Simulation summary

## SrMg9Ir2 (No. 141)
r2SCAN meta-GGA results
real permittivity ε′ at 633 nm: -9.0
ε″(633 nm): 17

## ScZnSi (No. 194)
r2SCAN meta-GGA results
worst-axis resistivity scaling figure of merit ρ_0 × λ: 17.7 ×10⁻¹⁶ Ω m²

## Cs2Al2Sb2O7 (No. 164)
r2SCAN meta-GGA results
incompressibility: 46 GPa

## Tl2NiVF6 (No. 225)
r²SCAN+U results
3d-projected electron count per V site in the occupied bands: 3.4
barycentre of the filled part of the V 3d band referenced to the valence band edge E_v: -0.66 eV
2p-projected electron count per F site in the occupied bands: 5.7
barycentre of the filled part of the F 2p band referenced to the valence band edge E_v: -5.83 eV